DFT results

clean Rh(111), N atom (bonded to 3 Rh of the surface) of adsorbed atomic N, adsorption density 1.01 nm⁻² | r²SCAN+rVV10 | N(adsorbate)-Rh(surface) bond distance 1.88 Å | height along the surface normal, measured from the adsorbate-free slab's topmost heavy atom 1.0 Å